{"compound": "cubic WO3", "method": "PBE", "remark": "doubtful", "lowest zone-centre optic mode frequency (negative when imaginary) [cm-1]": -304.5}
{"compound": "LiCaP", "space_group": "P-62m", "method": "PET-OMAD-S+D3(BJ) (machine-learned potential)", "lowest zone-centre optic mode frequency (negative when imaginary) [cm-1]": 156.7}
{"compound": "Sr2CP2Cl2", "space_group": "C2/m", "system": "-1% biaxial strain in the (001) plane", "method": "PBE", "lowest zone-centre optic mode frequency (negative when imaginary) [cm-1]": 48.26}
{"compound": "AuFeMn2O6", "space_group": "R3", "method": "SevenNet-l3i5 (machine-learned potential)", "lowest zone-centre optic mode frequency (negative when imaginary) [cm-1]": 76.91}